First-principles data

[r2SCAN on HSE06 geometries] α-quartz SiO2 [P3221], C on Si's site next to Ge on Si's site, charge +1, spin 1/2, about C1 symmetry, nucleus: O with 1 Si at 1.66 Å, with the most spin: ¹⁷O NQCC = -15.4 MHz, Voronoi spin population of the atom = 0.902 electrons
[r2SCAN on HSE06 geometries] monoclinic hafnium oxide [P21/c, no. 14], point defect Mo(i), charge -1, spin 1/2, about C1 symmetry, nucleus: O with 4 Hf at 2.12 to 2.33 Å and 1 Mo at 2.36 Å, 2.36 Å from the atom with the most spin: ¹⁷O NQCC = -1.46 MHz, Voronoi spin population of the atom = 0.027 electrons